Calculated properties

Compound	Case	Theory	Remark	Result
methylated amorphous SiO2 (a model of SiOCH), with 2.8 Si-CH3 and 1.4 OH per nm²	reaction O-H* + Ru(dmpd)2 → O-Ru(dmpd)* + Hdmpd (Ru(dmpd)2 = bis(2,4-dimethylpentadienyl)ruthenium) at a full inhibitor layer of bis(dimethylamino)dimethylsilane (bound by SiMe2(NMe2)2 + H* → SiC4H12N* + C2H7N; 0.7 per nm²), 1.45 nm² cell, gas at 10 Pa	transition-state theory on optB88-vdW//r2SCAN+rVV10	not checked against measurements; a higher saddle may lie on the way; from a constrained structure, not a true saddle; one patch of a glass that a learned potential made; the slab may have a lower form; the true top may be higher; with estimated vibrations	log10 of the site-normalised net rate (s⁻¹) at 150 °C, parallel reactions not considered -23.9; log10 of the site-normalised net rate (s⁻¹) at 250 °C, parallel reactions not considered -19.5; log10 of the site-normalised net rate (s⁻¹) at 350 °C, parallel reactions not considered -16.5
surface reaction CH3C(CH2)N* + O* ⟶ CH3C(CH)N* + OH* on the Mo(110) slab	-	r2SCAN+rVV10//rev-vdW-DF2	the same calculation in rev-vdW-DF2 missed its lab check	ΔE‡ from the separately adsorbed reactants 1.30 eV
Si(100)-(2×1), with one OH and one H on each dimer, and every OH on the same side of the row	C atom (in CH3; bonded to 3 H, and to Si of the surface) of reacted AlMe3 (split into C2H7AlO (with OH from the slab, on O) and CH3 (on Si)), coverage 0.85 per nm²	r2SCAN on r2SCAN+rVV10 geometries	other products may be lower	ground-state Bader charge of C -0.65 e; Q_Bader of C (final state, incl. core-hole charge) -1.37 e; adsorbate's uptake of Bader electrons in response to core ionisation (overstates the charge transfer) 0.27
the reaction CHOH* → HCO* + H* on Al-terminated θ-CuAl2(001)	-	rev-vdW-DF2	not checked against measurements	energy of reaction with all species adsorbed separately -0.43 eV
amorphous multicomponent oxide with In, Ga and Zn cations in a mole ratio of 1:3:6	Ga atom (bonded to 4 O; 3.13 Å from the defect) at interstitial H (charge -1; as H on metal; nearest metals Ga at 1.6 Å, In at 2.4 Å, Zn at 2.9 Å, Ga at 2.9 Å and Ga at 3.0 Å)	r²SCAN	such values missed their lab check; a learned potential made the glass; usually not the lowest form at this charge	gallium-71 quadrupolar coupling C_Q 22.5 MHz; quadrupolar asymmetry parameter ηQ 0.47
polar-oriented Al0.25Ga0.75N with SiO2 overlayers	O atom (bonded to 2 Si at 1.71 to 1.73 Å and 1 Ga at 2.22 Å; 1.4 Å into the amorphous SiO2 from the interface at the metal face (0001) of Al0.25Ga0.75N) in a stack	HSE	one small model of the interface	IAO atomic charge of oxygen in the electronic ground state -0.83 e
TaCl3_ads → TaCl2_ads + Cl_ads on silicon-terminated TaSi2(10-12)	-	harmonic transition-state theory on RPBE//rev-vdW-DF2	the surface itself rearranges; may be bound too weakly, as this method favours another spin; the saddle is mainly another motion than the bond's breaking	200 °C forward rate constant, log10(k/s⁻¹) 9.2; 300 °C forward rate constant, log10(k/s⁻¹) 9.8; 400 °C forward rate constant, log10(k/s⁻¹) 10.3
amorphous InGaZnO4 of low density (5.24 g/cm³)	O atom (bonded to 2 In and 1 Zn; 3.30 Å from the defect) at an O vacancy (charge 0; the missing O was bonded to 3 In and 1 Zn; nearest metals In at 1.5 Å, In at 2.0 Å, Zn at 2.8 Å, In at 2.8 Å and In at 3.3 Å)	r²SCAN	not checked against measurements; a learned potential made the glass; with the core hole its sign may differ	initial-state contribution to the O 1s binding energy shift from the average over O atoms in the defect-free film -0.40 eV; initial-state O 1s core-level binding energy shift relative to the same atom in the defect-free structure -0.18 eV